{"formula": "TiRhPdCu", "sg": "Pmmm", "case": "neutral Ti-on-Cu antisite, 32-atom cell", "xc": "r2SCAN+SOC", "mean density of states in a window of roughly ±0.4 eV centred on EF [states/eV per atom]": 0.547}
{"formula": "Ga₂InS₄", "sg": "Pm, monoclinic", "xc": "rev-vdW-DF2", "mean density of states in a window of roughly ±0.4 eV centred on EF [states/eV per atom]": 0.175, "In₃S₄–Ga₃S₄ mixing energy (R-3m endmembers as reference) [meV atom⁻¹]": 14.39}
{"formula": "Au₂Ge₂La", "sg": "Fmmm, orthorhombic", "xc": "DFT-HSE06", "mean density of states in a window of roughly ±0.4 eV centred on EF [states/eV per atom]": 0.223}
{"formula": "AlMg₂Pt₄Si₃", "sg": "P-4m2, tetragonal", "case": "neutral platinum vacancy (site 1 of 3), 40-site supercell", "xc": "r2SCAN+SOC", "mean density of states in a window of roughly ±0.4 eV centred on EF [states/eV per atom]": 0.387}
{"formula": "FeGe₂", "sg": "I4/mcm, tetragonal", "case": "lithium-for-germanium substitution, 1-in-16 replacement", "xc": "DFT (LDA)", "mean density of states in a window of roughly ±0.4 eV centred on EF [states/eV per atom]": 0.599, "spin polarisation near the Fermi level [%]": -26.88, "M_tot per cell [μ_B]": 9.176, "maximum local spin moment [μ_B]": 1.310}
{"formula": "Ti3Pd5", "sg": "P4/mmm", "case": "Be substituting for Pd (next to 2 Pd and 8 Ti), 20% Be", "xc": "DFT-PBEsol", "mean density of states in a window of roughly ±0.4 eV centred on EF [states/eV per atom]": 0.555}
{"formula": "MgNY₃", "sg": "Pm-3m, cubic", "xc": "HSE03", "mean density of states in a window of roughly ±0.4 eV centred on EF [states/eV per atom]": 0.748}
{"formula": "Al₃Ru₂", "sg": "I4/mmm, tetragonal", "xc": "HISS", "mean density of states in a window of roughly ±0.4 eV centred on EF [states/eV per atom]": 0.175}
{"formula": "PdSi₂Zr₂", "sg": "Immm, orthorhombic", "case": "neutral palladium vacancy, 35-site supercell", "xc": "DFT-r2SCAN", "mean density of states in a window of roughly ±0.4 eV centred on EF [states/eV per atom]": 0.591}
{"formula": "N₇Ti₄Zr₃", "sg": "R-3m, rhombohedral", "case": "carbon-for-nitrogen substitution (site 4 of 4), 4.76% C-doped", "xc": "r2SCAN+rVV10", "mean density of states in a window of roughly ±0.4 eV centred on EF [states/eV per atom]": 0.369}
{"formula": "Al₄Ba₂CuGa₃", "sg": "P-4m2, tetragonal", "xc": "rev-vdW-DF2", "mean density of states in a window of roughly ±0.4 eV centred on EF [states/eV per atom]": 0.373}
{"formula": "Zr5S8", "sg": "R-3m", "case": "neutral Zr vacancy (site 2 of 3), 26-atom cell", "xc": "GFN1-xTB (tight binding)", "mean density of states in a window of roughly ±0.4 eV centred on EF [states/eV per atom]": 1.611}
{"formula": "ordered Ge₂.₅Si₁.₅C₃", "sg": "P1, triclinic", "xc": "DFT-PBEsol", "mean density of states in a window of roughly ±0.4 eV centred on EF [states/eV per atom]": 0.113}
{"formula": "ordered AlP₀.₅Sb₀.₅", "sg": "R-3m, rhombohedral", "xc": "DFT-HSE06", "mean density of states in a window of roughly ±0.4 eV centred on EF [states/eV per atom]": 0.299}
{"formula": "Mo₄Si₃Ta", "sg": "C2/c, monoclinic", "xc": "optB88-vdW", "mean density of states in a window of roughly ±0.4 eV centred on EF [states/eV per atom]": 0.646}
{"formula": "ordered W₀.₅Mo₀.₅Pt", "sg": "P4/mmm, tetragonal", "case": "gold-for-platinum substitution, 1-in-16 replacement", "xc": "DFT-PBEsol", "mean density of states in a window of roughly ±0.4 eV centred on EF [states/eV per atom]": 0.790}
{"formula": "O₈Ti₃W", "sg": "P2, monoclinic", "xc": "DFT-PBEsol", "mean density of states in a window of roughly ±0.4 eV centred on EF [states/eV per atom]": 0.566, "spin polarisation near the Fermi level [%]": 32.55, "maximum local spin moment [μ_B]": 0.679, "WO₂–TiO₂ mixing energy (Pbcn endmembers as reference) [meV atom⁻¹]": 47.28}
{"formula": "AgCo₂Zn₉", "sg": "P4/mmm, tetragonal", "case": "neutral silver-on-cobalt antisite, 48-site supercell", "xc": "r2SCAN+rVV10", "mean density of states in a window of roughly ±0.4 eV centred on EF [states/eV per atom]": 0.389}
{"formula": "C₅MoSi₂Ti₂", "sg": "R3m, rhombohedral", "case": "neutral carbon vacancy (next to 1 Mo and 3 Si), 40-site supercell", "xc": "DFT-r2SCAN", "mean density of states in a window of roughly ±0.4 eV centred on EF [states/eV per atom]": 0.295}
{"formula": "T2-phase B₂GeTa₅", "xc": "DFT-PBEsol", "mean density of states in a window of roughly ±0.4 eV centred on EF [states/eV per atom]": 0.342}
{"formula": "BiIn₁₀Sn₄", "sg": "I4/m, tetragonal", "case": "silver-for-indium substitution (8-fold site), 1-in-20 replacement", "xc": "DFT (LDA)", "mean density of states in a window of roughly ±0.4 eV centred on EF [states/eV per atom]": 0.391}
{"formula": "HfInNTi", "sg": "P-3m1, trigonal", "xc": "DFT-r2SCAN", "mean density of states in a window of roughly ±0.4 eV centred on EF [states/eV per atom]": 0.421}
{"formula": "Sc3Ru3BP2", "sg": "P-62m", "case": "Cu substituting for Ru, 16.7% Cu", "xc": "DFT-PBEsol", "mean density of states in a window of roughly ±0.4 eV centred on EF [states/eV per atom]": 0.365}
{"formula": "CoRhRu", "sg": "P3m1, trigonal", "case": "zinc-for-rhodium substitution, 1-in-9 replacement", "xc": "DFT-PBEsol", "mean density of states in a window of roughly ±0.4 eV centred on EF [states/eV per atom]": 1.313, "spin polarisation near the Fermi level [%]": -8.37, "maximum local spin moment [μ_B]": 1.448}
{"formula": "Ge₄HfNi₆", "sg": "P-6m2, hexagonal", "case": "neutral nickel vacancy (11-fold site), 33-site supercell", "xc": "vdW-DF-cx", "mean density of states in a window of roughly ±0.4 eV centred on EF [states/eV per atom]": 0.520}
{"formula": "PtSrZn", "sg": "Pnma, orthorhombic", "case": "palladium-for-platinum substitution, 1-in-8 replacement", "xc": "r2SCAN+SOC", "mean density of states in a window of roughly ±0.4 eV centred on EF [states/eV per atom]": 0.329}
{"formula": "HfMoN₄Zr₂", "sg": "P3m1, trigonal", "xc": "DFT-HSE06", "mean density of states in a window of roughly ±0.4 eV centred on EF [states/eV per atom]": 0.388}
{"formula": "Ag₆La₅Sr", "sg": "Cmmm, orthorhombic", "xc": "DFT-PBEsol", "mean density of states in a window of roughly ±0.4 eV centred on EF [states/eV per atom]": 0.981, "shear modulus (VRH average) [GPa]": 17.52, "E_VRH [GPa]": 47.41, "ν (Hill average)": 0.353, "speed of sound (longitudinal, polycrystalline) [km/s]": 3.225, "aggregate shear-wave velocity VS [km/s]": 1.538}
{"formula": "Sn₅Te₆", "sg": "C2/m, monoclinic", "case": "iodine-for-tellurium substitution (site 1 of 2), 1-in-18 replacement", "xc": "r2SCAN+SOC", "mean density of states in a window of roughly ±0.4 eV centred on EF [states/eV per atom]": 0.439}
{"formula": "C₆NbTi₅", "sg": "P2/m, monoclinic", "case": "neutral carbon vacancy (site 2 of 4), 24-site supercell", "xc": "DFT (LDA)", "mean density of states in a window of roughly ±0.4 eV centred on EF [states/eV per atom]": 0.274}
{"formula": "MnFe4Ge3", "sg": "Im-3m", "xc": "rVV10", "mean density of states in a window of roughly ±0.4 eV centred on EF [states/eV per atom]": 0.675, "spin polarisation near the Fermi level [%]": 49.89, "shear modulus (VRH average) [GPa]": 97.99, "E_VRH [GPa]": 252.2, "C11 [GPa]": 297.9, "C12 [GPa]": 147.4}
{"formula": "Cr₄PtRh₁₁", "sg": "I4/mmm, tetragonal", "xc": "DFT-r2SCAN", "mean density of states in a window of roughly ±0.4 eV centred on EF [states/eV per atom]": 1.008, "spin polarisation near the Fermi level [%]": 25.29, "maximum local spin moment [μ_B]": 2.835}